| Crystal | System | Theory | Remark | E/atom above the bulk metal [eV] |
|---|---|---|---|---|
| a 3-atom Pd cluster on TiN(111), with a full layer of F in the places of the next N | lowest form found, unreacted with the surface | r2SCAN+rVV10 | this method missed its lab check; rests on an intact structure that is metastable against reacting with the surface; this method wrongly makes the bulk metal magnetic; an idealized termination | 2.72 |